Simulation summary

calcite-type CdCO3, +0.75% biaxial strain in the (10-10) plane; r²SCAN; E_strain 0.413 meV atom⁻¹; average in-plane normal stress (+ tensile, − compressive) 0.994 GPa